{"compound": "Cu2SiSe3", "space_group": "Imm2", "system": "Cl substituting for Se (next to 3 Cu and 1 Si), 1 in 15", "method": "PBEsol", "substitution energy [eV]": 0.38}
{"compound": "Mg2LaPt2", "space_group": "P2/m", "system": "tin substitutional on magnesium, substituted fraction x = 1/12", "method": "PBEsol", "substitution energy [eV]": -0.18}
{"compound": "Y2Sc2BBr5", "space_group": "C2/m", "system": "chlorine substitutional on bromine (next to 3 Sc and 1 Y), substituted fraction x = 1/15", "method": "PET-OMAD-S (machine-learned potential)", "substitution energy [eV]": -0.39}
{"compound": "BaH4O2I2", "space_group": "C2/c", "system": "sulfur substitutional on iodine, substituted fraction x = 1/8", "method": "BEEF-vdW", "remark": "doubtful: it includes the strain energy of another functional's geometry", "substitution energy [eV]": 2.19}
{"compound": "TiNiAl2", "space_group": "P3m1", "system": "Pt substituting for Ni, 1 in 9", "method": "SevenNet-0 (machine-learned potential)", "substitution energy [eV]": -1.18}
{"compound": "AgGa2Se4", "space_group": "I-4", "system": "cadmium substitutional on gallium (site 2 of 2), substituted fraction x = 1/10", "method": "LDA", "remark": "doubtful: it includes the strain energy of another functional's geometry", "substitution energy [eV]": 1.08}
{"compound": "SrLaNiO4", "space_group": "Cmcm", "system": "zirconium substitutional on lanthanum, substituted fraction x = 1/4", "method": "BLYP", "remark": "doubtful: it includes the strain energy of another functional's geometry", "substitution energy [eV]": -0.02}
{"compound": "Ag5Sn", "space_group": "R32", "system": "magnesium substitutional on silver (next to 10 Ag and 2 Sn), substituted fraction x = 1/20", "method": "HSE06", "remark": "doubtful", "substitution energy [eV]": -0.52}
{"compound": "Ti2STe3", "space_group": "Pm", "system": "Bi substituting for Te (site 2 of 3), 1 in 12", "method": "HSE06+D3(BJ)", "remark": "doubtful: it includes the strain energy of another functional's geometry", "substitution energy [eV]": 1.35}
{"compound": "TiNiP", "space_group": "Pnma", "system": "cobalt substitutional on nickel, substituted fraction x = 1/8", "method": "r2SCAN+rVV10", "remark": "doubtful: it includes the strain energy of another functional's geometry", "substitution energy [eV]": 0.03}
{"compound": "Ti3GaC", "space_group": "R-3m", "system": "germanium substitutional on gallium, substituted fraction x = 1/7", "method": "PBEsol", "substitution energy [eV]": -0.02}
{"compound": "Sn4Ge3Si3", "space_group": "Cm", "system": "Bi substituting for Ge (site 1 of 3), 1 in 9", "method": "HSE06", "remark": "doubtful: it includes the strain energy of another functional's geometry", "substitution energy [eV]": 0.78}
{"compound": "tetragonal YC2", "space_group": "I4/mmm", "system": "chlorine substitutional on carbon, substituted fraction x = 1/16", "method": "PBEsol", "substitution energy [eV]": 1.19}
{"compound": "NiCu2Al3", "space_group": "P4/mmm", "system": "cobalt substitutional on copper, substituted fraction x = 1/8", "method": "r2SCAN+rVV10", "substitution energy [eV]": -0.82}
{"compound": "BiNbO4", "space_group": "P-1", "system": "antimony substitutional on bismuth (6-fold site), substituted fraction x = 1/4", "method": "HSE06", "substitution energy [eV]": 0.05}
{"compound": "Ba2ScAgO4", "space_group": "P4/mmm", "system": "Ti substituting for Sc, 1 in 4", "method": "HSE06", "remark": "doubtful: it includes the strain energy of another functional's geometry", "substitution energy [eV]": 1.05}